First-principles data

optB88-vdW//rev-vdW-DF2 run on CCHCHCHCH ring adsorbed on Al/Ir-terminated IrAl(110) (remark: the same calculation in rev-vdW-DF2 missed its lab check) finished: formation energy with CH₄(g) and H₂(g) as reference states = 5.77 eV
r2SCAN run on MgO in Fm-3m, Cd on Mg's site, in its lowest form at each charge (remark: the supercell may bias an open shell's anisotropy; not checked against measurements) finished: lower bound over defect orientations of the formation energy change per unit tensile biaxial strain in the (001) plane, charge +1, Fermi level at VBM = -141 meV/%, largest (most positive) strain derivative of the formation energy among defect orientations, (001) biaxial tension, charge state +1, Fermi level at the valence band maximum = -95 meV/%, lowest slope of formation energy vs. tensile strain among defect orientations, uniaxial stress along [110], charge +1, Fermi level at the valence band maximum = -67 meV/%, maximum strain derivative of the defect formation energy over orientations, uniaxial tension along [110], charge state +1, Fermi level at the VBM = -45 meV/%
HISS run on Al dangling bond (backed by three N) near the interface of Si₃N₄ on the polar faces of Al₀.₂₅Ga₀.₇₅N, 0.7 Å into the Al0.25Ga0.75N from interface 1, the metal face, (0001), of Al0.25Ga0.75N against Si3N4, total charge 0, reaction: Al-H + H′2 → Al-H′ + HH′ (remark: one path at one site in one model; more than one step, with one saddle converged; not checked against measurements) finished: ΔETS relative to a lone neutral passivated DB and H₂ gas = 1.73 eV
r2SCAN+rVV10 run on clean AlN(10-10) surface after uptake of 13.0 F atoms/nm², surface area of 0.93 nm² per cell (remark: a rebuilt layer, which a real surface needn't reach; not fully relaxed) finished: number of back bonds broken in the simulation cell = 14
r2SCAN run on regular As-As bond near the Al₂O₃/As-terminated In₀.₅Ga₀.₅As(001) interface, 1.2 Å into the In0.5Ga0.5As from interface 2, the lower As-terminated (001) face of In0.5Ga0.5As against Al2O3, total charge 0, reaction: As-As + H2O → As-OH + H-As (remark: one path at one site in one model; an end point may not be fully relaxed; a doubtful saddle; no saddle lies above both ends; more than one step, with one saddle converged; the path dips below its start; not checked against measurements) finished: barrier for the forward reaction = 0.58 eV
rev-vdW-DF2//r2SCAN+rVV10 run on amorphous Si3N4 with 4.3 NH2 and 4.3 NH per nm², reaction N-H* + HfCp2Me2 → N-Hf(C5H5)2Me* + CH4 (HfCp2Me2 = bis(cyclopentadienyl)dimethylhafnium), 1.16 nm² cell (remark: not checked against measurements; its edge-sharing tetrahedra may be unusually reactive; one patch of a glass that a learned potential made; the slab has a lower form) finished: ΔE_rxn (separated reactants → adsorbed products) = -1.87 eV, ΔE, separated reactants → separated products = -1.70 eV, by-product desorption energy = 0.18 eV
HISS run on interstitial O in amorphous In-Zn oxide (In:Zn = 1:1), at a site where it rests at charge 0 as a peroxide ion, with O bonded to In at 2.19 Å, In at 2.23 Å, In at 2.30 Å, and O bonded to Zn at 1.99 Å, In at 2.27 Å (remark: a learned potential made the glass; not checked against measurements, and a related check on crystals missed; a single hole may be bound too weakly; one site in one model; includes a lasting rearrangement of the glass) finished: effective two-electron correlation energy (U_eff) = -1.10 eV
HSE06 + transition-state theory with r2SCAN prefactors run on H_i defect in amorphous In-Zn oxide, cation ratio In:Zn = 2:1, structure 8, 168 atoms per cell (remark: a learned potential made the glass; the activation energy is too high, to judge by measurements; corrected for the glass's own relaxation) finished: log₁₀(D / cm² s⁻¹) in charge state +1 at 100 °C = -17.9, log₁₀(D / cm² s⁻¹) in charge state +1 at 200 °C = -14.3, log₁₀(D / cm² s⁻¹) in charge state +1 at 300 °C = -11.9, log₁₀(D / cm² s⁻¹) in charge state +1 at 400 °C = -10.3
DD-RSH-CAM run on In4AsP3 in P-43m, interstitial C, an ordered alloy (remark: a charge may not be stable; a lower state may be missing; this method missed its lab check) finished: (2+/1+) defect level above the top of the valence band = 0.29 eV, (2+/1+) defect level below the bottom of the conduction band = 0.88 eV
PBE0-D3(BJ)//ωB97X-D3(BJ) run on gas-phase reaction Hf(CH3)2Cp2 + cyclo[NHSiH2NHSiH2] → Hf(cyclo[NSiH2NHSiH2])(CH3)Cp2 + CH4, second reactant: a molecular model of a silazane ring of two Si; surface modeled: silicon nitride (remark: not checked against measurements; a structure keeps a stray imaginary mode) finished: enthalpic barrier at 298 K from infinitely separated reactants along the singlet reaction path = 35.3 kJ mol⁻¹
r2SCAN ΔSCF run on amorphous In-Ga-Zn-O (In:Ga:Zn = 2:1:2), O atom (neighbours Zn at 1.98 Å (which has 4 O), Zn at 2.07 Å (4 O), In at 2.16 Å (6 O), In at 2.18 Å (6 O); 2.74 Å from the defect) at an O vacancy holding one H (charge +1; as H on metal; the missing O was bonded to 2 Ga and 1 Zn; nearest metals Ga at 1.8 Å, Zn at 2.1 Å, Ga at 2.3 Å, Zn at 2.9 Å and In at 3.2 Å) (remark: not checked against measurements; a learned potential made the glass; without the cell's charged background, about 0.2 eV higher per unit of positive charge) finished: O 1s core-level shift (CLS) from the mean O binding energy in the pristine film = -0.25 eV
LDA run on anatase TiO2 with 4 Al for Ti and 2 O vacancies in 12 formula units, one quasi-random cell, stress-free, space group P1, the ideal anatase cell's axes a ≤ b (remark: not checked against measurements; an anion lies between two sites, so this means little; includes local shifts around the defects) finished: polar displacement parallel to a averaged over titanium sites = 0.001 Å, mean Ti polar displacement along the b axis = 0.134 Å, polar displacement parallel to c averaged over titanium sites = 0.102 Å, point-charge polarization with formal ionic charges = 24.1 μC/cm²
r2SCAN run on amorphous In-Ga-Zn-O (In:Ga:Zn = 5:1:3), O atom (bonded to 3 In and 1 Zn; 2.75 Å from the defect) at an O vacancy holding two H (charge +2; as one H on metal and a hydroxyl; the missing O was bonded to 2 In and 1 Zn; nearest metals In at 2.0 Å, In at 2.1 Å, Zn at 2.3 Å, In at 3.2 Å and Zn at 3.3 Å) (remark: not checked against measurements; a learned potential made the glass; without the cell's charged background, about 0.2 eV higher per unit of positive charge; with the core hole its sign may differ) finished: initial-state O 1s binding energy relative to the average for oxygen in the defect-free film = 0.05 eV, initial-state chemical shift of the O 1s XPS binding energy from the same atom's defect-free value = -0.05 eV
transition-state theory on rev-vdW-DF2//r2SCAN+rVV10 run on Si(100)-(2×1) passivated with one H per dimer atom (two per dimer), etch step (*Si)2(*SiH)GeF + HF(g) → (*Si)(*SiH)GeF2 + *SiH (HF breaking the Ge-Si back bond; Ge in place of the reacting Si atom), surface area of 1.18 nm² per cell (remark: r2SCAN+rVV10 missed its lab check on barriers) finished: log10 of the rate per empty site in s⁻¹ for gas-phase reactant at 1 Torr crossing the barrier at 25 °C = -16.9, log10 of the rate per empty site in s⁻¹ for gas-phase reactant at 1 Torr crossing the barrier at 250 °C = -8.3, log10 of the rate per empty site in s⁻¹ for gas-phase reactant at 1 Torr crossing the barrier at 600 °C = -3.7, log10 of the rate constant (s⁻¹) from the adsorbed state at 25 °C = -15.0, log10 of the rate constant (s⁻¹) from the adsorbed state at 250 °C = -3.1, log10 of the rate constant (s⁻¹) from the adsorbed state at 600 °C = 3.2
B2GP-PLYP-D3(BJ)//ωB97X-D3(BJ) run on gas-phase dissociation GeMeBr3 → GeMeBr2 + Br (remark: not checked against measurements) finished: bond dissociation energy D_0 = 3.36 eV
harmonic transition-state theory on optB88-vdW//rev-vdW-DF2 run on the reaction IrF* → Ir* + F* on Ir(111) precovered with 3.9 C per nm², 1.03 nm² cell (remark: the same calculation in rev-vdW-DF2 missed its lab check on clean surfaces' barriers; the saddle has no imaginary mode on a rigid slab; the layer rearranges into a higher form than its reference, and a lower one may exist; the search may have missed a lower arrangement of the layer) finished: log10 kf(200 °C) in s⁻¹ = -5.5, log10 kf(300 °C) in s⁻¹ = -2.5, log10 kf(400 °C) in s⁻¹ = -0.3, log10 of the reverse rate constant in s⁻¹ at 300 °C, per site at unit coverages = 9.6
optB88-vdW//rev-vdW-DF2 run on elementary step TiBr₄* + AlH₂* → AlH₂Br* + TiBr₃* on Al-terminated Al₃Ti(110) (remark: the same calculation in rev-vdW-DF2 missed its lab check; the program warned about an electronic state) finished: activation barrier with respect to the separately adsorbed reactants = 0.22 eV
r2SCAN run on low-density amorphous structure of InGaZnO₄ at 5.53 grams per cubic centimetre, Zn atom (bonded to 4 O; 3.97 Å from the defect) at an O vacancy holding one H (charge +1; as H on metal; the missing O was bonded to 1 In and 2 Zn; nearest metals Zn at 1.5 Å, Zn at 1.6 Å, In at 2.5 Å, Ga at 2.9 Å and Zn at 3.4 Å) (remark: such values missed their lab check; a learned potential made the glass) finished: ⁶⁷Zn quadrupolar coupling constant C_Q = 19.5 MHz, EFG asymmetry parameter η = 0.85
ωB97M-V/SMD//B3LYP-D4 run on Ga–O bond-breaking reaction of Ga(OH)₂(H₂O)-OGa(OH)₂(H₂O) (Ga₂O₃ cluster model) in water with NH₂OH as the O-nucleophile, extra explicit waters: 3, etchant: 1 M, path: new group binds to the metal first (remark: this method missed its lab check; the metal has fewer neighbors than in many solids, so may react far more easily than its film; the metal may hold too few waters; ωB97M-V's barriers on metals are below measured ones; forms with a further bridge, which can be much lower, were left out) finished: ΔG‡ component at 25 °C from the electronic energy in vacuum = 70.9 kJ mol⁻¹, continuum solvation component of the Gibbs free energy barrier at 25 °C = -32.2 kJ mol⁻¹, ΔZPVE term in ΔG‡ (25 °C) = -8.6 kJ mol⁻¹, thermal enthalpy contribution to ΔG‡ at 25 °C = -3.5 kJ mol⁻¹, entropy term (-TΔS) of the free energy barrier at 25 °C = 8.0 kJ mol⁻¹
binary-encounter-Bethe (BEB) theory on Hartree-Fock orbitals with an ωB97M-V threshold run on gaseous ZrCpMe, name: (cyclopentadienyl)(methyl)zirconium (remark: not checked against measurements; Hartree-Fock's electronic state may differ from DFT's) finished: electron collisional ionisation rate coefficient in a Maxwellian plasma with kT_e = 2 eV = 2.3e-15 m³/s, electron collisional ionisation rate coefficient in a Maxwellian plasma with kT_e = 3 eV = 1e-14 m³/s, electron collisional ionisation rate coefficient in a Maxwellian plasma with kT_e = 5 eV = 4.3e-14 m³/s, electron collisional ionisation rate coefficient in a Maxwellian plasma with kT_e = 10 eV = 1.7e-13 m³/s
PBE0-D3(BJ)//ωB97X-D3(BJ) run on gas-phase dissociative ionization e⁻ + MgCl(OiPr) → MgCl⁺ + OiPr + 2 e⁻ (remark: not checked against measurements) finished: thermodynamic threshold (T = 0 K) = 11.65 eV
HSE06 on r2SCAN geometries run on amorphous In-Ga-Zn-O (In:Ga:Zn = 2:3:1), O atom (bonded to 1 In and 2 Ga; 1.86 Å from the defect) at interstitial H (charge +1; as a hydroxyl; nearest metals Ga at 2.6 Å, In at 2.6 Å, Ga at 2.7 Å, In at 2.8 Å and In at 3.0 Å) (remark: such values missed their lab check; a learned potential made the glass; the sign means little, as η is near 1) finished: ¹⁷O C_Q = 4.29 MHz
PBEsol run on Li-Nb co-doped wurtzite GaN with 4.17% Li and 4.17% Nb on the cation sites, zero external stress, random alloy modelled by one Ga₄₄Li₂Nb₂N₄₈ SQS (remark: the same calculation in r2SCAN+rVV10 missed its lab check) finished: optical dielectric constant normal to the c-axis = 6.07, extraordinary component of the high-frequency dielectric tensor, E ∥ c = 6.32
r2SCAN+rVV10 run on ZrCl₄ adsorbate on the (110) face of fluorinated rutile TiO₂, 5.2 terminal F/nm² and 5.2 bridging F/nm², adsorbed without dissociation, 0.87/nm² (remark: the surface is metastable, as it has a lower form) finished: sum of the net atomic Bader charges over the adsorbate = 0.23 e, vacuum energy level shift on adsorption = 0.61 eV